At the r²SCAN+rVV10 on r²SCAN geometries level, an extra Co atom in organosilicate glass (SiCOH) with CH2 as a quarter of its bridges (charge +1, mean over cells) (remark: not checked against measurements; the glass is a bond-switching model) shows a barrier to migrate 10 Å from its lowest site of 0.85 eV.
According to LC-ωPBE, a Si₂Ge≡Si• centre near the interface of SiO₂ on Si₀.₅Ge₀.₅(001) pseudomorphically strained to Si (0.8 Å into the Si0.5Ge0.5 from interface 2, total charge 0, reaction: Si• + HCl → Si-Cl + H) (remark: one path at one site in one model; a route with other bond changes is lower; the released atom ends up bonded, not free; not checked against measurements) has a forward barrier of 0.82 eV and a reverse barrier of 1.77 eV.
According to r²SCAN on PBEsol geometries, randomly placed Zr atoms on Al sites in CuAl2 (space group I4/mcm) (11.9 per 100 lattice sites, or 18% of the Al sites) (remark: many defects may have changed form on relaxing) has a rough share of the projected density of states at the Fermi level (on Cu) of 38 %, a rough share of the projected density of states at the Fermi level (on Al) of 20 % and a rough share of the projected density of states at the Fermi level (on Zr) of 41 %.
At the r²SCAN+rVV10 level, antipolar Pbca ZrO₂ co-doped with 6.25% Al on the cation sublattice and 3.12% H on the anion sublattice (fully relaxed, single Zr₃₀Al₂O₆₂H₂ SQS) shows a volume per cation site of 33.05 Å³.
According to transition-state theory on r²SCAN+rVV10, the reaction Si-C + HCl → Si-Cl + H-C of one molecule with one Si-C bond in a-SiOCN (11 at.% H, Si₄₀O₄₀N₁₈C₁₀H₁₄ supercell) (for one typical 1.88 Å Si–C bond, with the attacked Si bonded to 2 O, 1 N and 1 C, and the leaving C to 4 Si at 105°, 111° and 122° to the bond) (remark: not checked against measurements; the glass is a bond-switching model; the highest of 2 saddles; rough, as the saddle's unstable mode wasn't resolved; a higher saddle may lie on the way; no tunnelling or back reaction) has a log10 of the prefactor in s⁻¹ (including the zero-point term, 900 °C) of 11.5.
According to a mean-field microkinetic model on rev-vdW-DF2 (worse than guessing on published processes), non-plasma ALD of iridium on (100)-oriented iridium with CH₃OH dosed after each (MeCp)Ir(CHD) pulse (doses: 10 Pa for 2 s then 100 Pa for 10 s, with 5 s purges, chd: 1,3-cyclohexadiene) (remark: this model missed its lab check; the precursor already loosens a ligand as it lands; the model has no sink for the precursor's carbon, so any that stays limits growth; no growth of Ir, with solid C favoured; that may be false, as this functional puts deposition too far uphill) has a net Ir growth per cycle (100 °C) of 0.00 atoms/nm², a net Ir growth per cycle (200 °C) of 0.00 atoms/nm², a net Ir growth per cycle (300 °C) of 0.00 atoms/nm² and a net Ir growth per cycle (400 °C) of 0.00 atoms/nm².
According to DD-PBE0 on HSE06 geometries, Al on Ge's site next to F on O's site in alpha-quartz GeO2 (space group P3121) (charge +1, spin 1/2, about C1 symmetry, nucleus: O with 1 Al at 1.82 Å and 1 Ge at 1.84 Å, with the most spin) (remark: HSE06, which gave the structure, may spread the hole too far) has an isotropic ¹⁷O hyperfine coupling a of -59.4 MHz, an axial ¹⁷O hyperfine coupling b (A∥ = a + 2b) of -132 MHz, a quadrupole coupling eQVzz/h of ¹⁷O of -14.0 MHz and a net spin on the atom (in its Voronoi cell) of 0.888 electrons.
According to LAK with a full core hole on r²SCAN geometries, an O atom (neighbours Ga at 2.02 Å (which has 4 O), In at 2.10 Å (5 O), Ga at 2.20 Å (5 O), In at 2.23 Å (5 O); 2.4 Å from the defect) at an O vacancy (charge 0; the missing O was bonded to 3 In and 1 Ga; nearest metals Ga at 1.8 Å, In at 2.0 Å, In at 2.0 Å, In at 2.8 Å and In at 3.6 Å) in amorphous In-Ga oxide (In:Ga = 1:2) (1 eV broadening, energy scale calibrated to ZnO's measured peak) (remark: not checked against measurements; a learned potential made the glass) has a peak cross-section of the O K-edge absorption (1st of 4 peaks) of 1.21 Mb, a peak cross-section of the O K-edge absorption (2nd of 4 peaks) of 0.56 Mb, a peak cross-section of the O K-edge absorption (3rd of 4 peaks) of 0.60 Mb and a peak cross-section of the O K-edge absorption (4th of 4 peaks) of 0.38 Mb.
According to PBEsol on r²SCAN+rVV10 geometries, a free-standing (101) film of 8 cation layers cut from polar orthorhombic (Pca21) Hf0.5Zr0.5O2 (polar axis c, Hf and Zr in alternate planes, with 3 HF taken up on each face per 37 Å² cell) (remark: not checked against measurements) has an energy of the crystal that it was cut from relative to the bulk monoclinic (P21/c) phase of 55.2 meV per cation.
According to PBEsol ΔSCF on r²SCAN+rVV10 geometries, a surface O atom (bonded to H and Si, and to In of the adsorbate; donating an H bond to O; 0.2 Å below the adsorbate-free surface's top heavy atom) beside intact adsorbed InCl3 on α-quartz SiO₂(0001) surface at a geminal hydroxyl coverage of 9.7 nm⁻² (at a coverage of 0.70/nm²) (remark: its lab check passed, but had no case like this) has a core-level O 1s binding energy (from the vacuum level of the adsorbate-free surface, calibrated to one measured line) of 538.69 eV and a core-level O 1s binding-energy shift (relative to the substrate's own line) of 0.71 eV.
At the HSE06 level, Ca_Ti in tetragonal perovskite TiBaO₃ (remark: the perfect host is probably unstable at 0 K) shows a distance from the Ca atom to its nearest neighbour, O (charge 0) of 2.20 Å, a displacement of the Ca atom from the lattice site (charge 0) of 0.19 Å, a distance from the Ca atom to its nearest neighbour, O (charge -2) of 2.20 Å and a displacement of the Ca atom from the lattice site (charge -2) of 0.09 Å.
At the harmonic transition-state theory on rev-vdW-DF2 level, the decomposition of surface-bound MoOCl₄ to surface-bound MoOCl₃ and Cl on Mo(321) already carrying 7.2 Cl adatoms per nm² (lateral cell area: 1.11 nm²) (remark: this method missed its lab check on clean surfaces' barriers; the saddle has no imaginary mode on a rigid slab; the layer rearranges into a higher form than its reference, and a lower one may exist; any barrier to entering the layer is left out; may be too fast, as any rise to the separated fragments isn't counted) shows a log10 of the reaction probability per collision from the gas (300 °C, if the layer doesn't block it) of 0.0.
According to r²SCAN with HSE06 band edges, Pᵢ in Si₂CN₄ (space group Aea2, no. 41) (remark: a lower state may be missing; such peaks were too low in GaN) has an emission peak if radiative (electron capture at charge 0) of 1.10 eV.
At the r2SCAN level, an O atom (bonded to 2 Ga and 1 Zn; 3.68 Å from the defect) at an O vacancy (charge +2; the missing O was bonded to 2 Ga and 1 Zn; nearest metals Ga at 1.9 Å, Ga at 2.2 Å, Zn at 2.5 Å, Ga at 3.4 Å and Ga at 3.5 Å) in amorphous ternary oxide containing gallium and zinc in a mole ratio of 2 to 1 (remark: not checked against measurements; a learned potential made the glass; without the cell's charged background, about 0.2 eV higher per unit of positive charge; with the core hole its sign may differ) shows an initial-state O 1s binding-energy shift (relative to its element's mean in the defect-free film) of -0.63 eV and an initial-state O 1s binding-energy shift (relative to the same atom without the defect) of -0.43 eV.
At the r2SCAN level, Si on Hf's site next to interstitial Cu in monoclinic HfO2 (space group P21/c) (charge +2, C1 symmetry, atom: the defect's Si, with 5 O and 1 Cu as neighbours) shows a single-atom (Einstein) wavenumber (stiffest axis, with all other atoms held) of 589 cm-1, a single-atom (Einstein) wavenumber (middle axis, with all other atoms held) of 535 cm-1 and a single-atom (Einstein) wavenumber (softest axis, with all other atoms held) of 433 cm-1.
At the HSE06 level, Si_Se in ordered GeSe₀.₂₅S₀.₇₅ (space group P1̄, no. 2) (ordered structure, atoms exchanged with the bulk elements) (remark: not converged with the cell's size; not checked against measurements) shows a formation energy with Fermi level at valence band top (charge -1) of 3.28 eV.